First-principles data

Sr2YAgSe4 (No. 10) | DFT (r2SCAN) | shortest Y nearest-neighbour distance: 2.883 Å | distance from yttrium to the furthest atom in its first coordination sphere: 2.915 Å
BaAu2SiO3Se (No. 1) | DFT (PBEsol) | formation energy per atom: -1.48 eV/atom
MnFe7N2 (No. 139) | DFT (PBEsol) (remark: not the ground state) | lowest q = 0 optical phonon frequency ν_opt (minus sign if imaginary): 94.58 cm-1
BSiAsN4 (No. 146) | DD-RSH-CAM | calculated E_gap: 6.78 eV
Sr2Cd2SiGe (P4mm) | DFT (LDA) | V/N: 24.3 Å³ per atom
W2Co3Cu (R-3m) | SevenNet-l3i5 (machine-learned potential) | V/N: 12.4 Å³ per atom
Cs2Hg2Br2ICl3 (Pm) | DFT (PBEsol) | V/N: 40.6 Å³ per atom
RbAuTeSe2 (No. 15) | DFT (r2SCAN) | total (electronic + ionic) dielectric constant: 8.7